compound, symmetry, system, method, result
PtSbTe, "Pmn21, #31", -, DFT (PBEsol), ρ(300 K) 31.2 μΩ-cm
Zn2SSe, "P3m1, #156", at 2 gigapascals, DFT (r2SCAN), "orientation-averaged phonon thermal conductivity at 300 K 18.83 W m-1 K-1; κ_ph(300 K) perpendicular to the c axis 19.15 W m-1 K-1; lattice thermal conductivity parallel to c (300 K) 18.19 W m-1 K-1; isotopically pure lattice thermal conductivity κ_pure at 300 K, averaged over x, y and z 19.87 W m-1 K-1"